Simulation summary

DFT-r2SCAN predicts that ordered CdSe₀.₂₅S₀.₇₅ (P4/mmm) has a computed band gap of 0.21 eV.
DFT (LDA) predicts that NbVN2 (P-62m) has a computed band gap of 0.00 eV.
r2SCAN+rVV10 predicts that SnO (Pmn21) (-3% biaxial strain in the (010) plane) has a computed band gap of 1.63 eV. As measured, unstrained SnO (P4/nmm) has a band gap of 0.7 eV (indirect, optical absorption).
DFT-r2SCAN predicts that HfWTi2O8 (C222) (+3% biaxial strain in the (001) plane) has a computed band gap of 0.00 eV.
DFT-r2SCAN predicts that Hf2ZrGeO8 (Cmmm) has a computed band gap of 3.04 eV.
PBE+D3 gives barium tin lead oxide (Ba₂SnPbO₆) (P4/mmm) a computed band gap of 0.00 eV.
HSE06@PBE gives ordered Al₀.₅Ga₀.₅N (P3m1) a computed band gap of 4.23 eV.
DFT-HSE06 gives zirconium chromium nitride (ZrCrN₂) (P4/mmm) a computed band gap of 0.00 eV.
HSE06@PBE gives ordered BeZnS₀.₅Te₁.₅ (Cm) (+1% biaxial strain parallel to (001)) a computed band gap of 2.14 eV.
DFT-PBEsol predicts that CdZn3S2Te2 (Cmm2) (+1.5% uniaxial strain along [001]) has a computed band gap of 0.60 eV.
DFT-PBE gives hafnium zirconium molybdenum nitride (Hf₂ZrMoN₄) (P3m1) (under 5 GPa) a computed band gap of 0.00 eV.
LAK predicts that barium strontium ruthenium oxide (BaSrRuO₄) (I4mm) (-4.5% biaxial strain parallel to (001)) has a computed band gap of 0.00 eV.
DFT-PBEsol gives the Co-Au-Cu-Sn compound CoAu₂CuSn₄ (P2/m) (uniaxial strain ε = +1.5% along [001]) a computed band gap of 0.00 eV.
DFT-r2SCAN predicts that tin sulfide (SnS₂) (Fd3̄m) has a computed band gap of 1.53 eV. Experimentally, SnS2 (hexagonal, P-3m1) has a band gap of 2.3 eV.
DFT (LDA) predicts that GeSiN₂O (P1) (P1-ordered, unlike-pair fraction 62%) has a computed band gap of 4.28 eV.
r2SCAN+D3(BJ) predicts that Hf2ZrS6 (P-3m1) (+1.5% uniaxial strain along [1-100], other dimensions held) has a computed band gap of 1.24 eV.